First-principles data

Within HSE06, Mg₃Au₂Zn₂P₄ (magnesium gold zinc phosphide) [P3̄m1] is found to have a bandgap calculated with spin–orbit coupling (SOC) of 0.00 eV. Within r²SCAN+rVV10, Ba₂Cd₃Bi₄ intermetallic [Cmce] is found to have a second-order elastic constant C11 of 74.1 GPa, a second-order elastic constant C12 of 24.7 GPa, a second-order elastic constant C13 of 24.8 GPa, a second-order elastic constant C22 of 69.6 GPa, a second-order elastic constant C23 of 29.0 GPa and a second-order elastic constant C33 of 71.8 GPa. AuZnSb (gold zinc antimonide) [F4̄3m] was studied in r2SCAN, where its second-order elastic constant C11 equals 98.7 GPa, its second-order elastic constant C12 equals 83.1 GPa and its second-order elastic constant C44 equals 17.5 GPa. CaBi₂RuO₈ (calcium bismuth ruthenium oxide) [P2/m] was studied in r2SCAN, where its second-order elastic constant C46 equals 14.0 GPa. Within r2SCAN, copper germanide [Pm3̄m] is found to have an imaginary part of the interband dielectric function at 3 eV of 8.3 and an imaginary part of the interband dielectric function at 5 eV of 7.3. Cu₃MgFe₄O₁₂ (copper magnesium iron oxide) [Im3̄] was studied in r²SCAN+U, where its net magnetization equals 0.45 Bohr magnetons per atom. Pd2AgGe4 [R-3m] was studied in r2SCAN, where its Pd 4d PDOS at E_F (states/eV/Pd atom) equals 0.22, its Ag 4d PDOS at E_F (states/eV/Ag atom) equals 0.11, its Ge 4s PDOS at E_F (states/eV/Ge atom) equals 0.080 and its Ge 4p PDOS at E_F (states/eV/Ge atom) equals 0.42. Within r2SCAN, TlScW₂O₈ (thallium scandium tungsten oxide) [C2/c] is found to have a convex hull distance ΔE_hull of 0.0 meV/atom, a cohesion energy of 6.25 eV per atom, a calculated density of 8.16 g/cc and a formation energy with SOC of -2.490 eV per atom. Cu2Au3Ga2 [C2/m] was studied in r2SCAN, where its total DOS at the Fermi energy calculated with SOC equals 0.29 per eV per atom. Zr₃SiO₈ [I4̄2m] was studied in r²SCAN shifted to the HSE06 gap, where its RI at 589 nm (polarization ⊥ c) equals 2.11 and its refractive index along the c axis at 589 nm equals 2.05. Cu₃Au₃Ga intermetallic [P6₃/m] was studied in r2SCAN, where its number of electrons in occupied 4p states per Ga atom equals 2.8 and its gallium 4p band centre (filled states only, Fermi level at zero) equals -4.09 eV. Within HSE06, LiAc2MoO6 [P21/c] is found to have a largest sphere-integrated Mo moment magnitude of 0.50 μ_B. Within r2SCAN, Y₃PN₅ [I4/mcm] is found to have an imaginary part of the interband dielectric function at 3 eV of 0.74 and an imaginary part of the interband dielectric function at 5 eV of 6.0. Within r2SCAN, BaAlSiH [P3m1] is found to have a magnitude of e²qQ/h at the H site of 0.034 MHz and a highest NQR transition frequency for H of 0.026 MHz. Within r²SCAN+rVV10, C₃H₅N₂NaO₄S [P2₁/c] is found to have a number of electrons in occupied 1s states per H atom of 0.5, an occupied H 1s band center relative to the valence band maximum of -6.50 eV, a number of electrons in occupied 3p states per S atom of 1.5 and an occupied S 3p band center relative to the valence band maximum of -6.60 eV. Within r2SCAN, Y₃MgIr₈ intermetallic [R3m] is found to have a volume of 17.5 A^3/atom.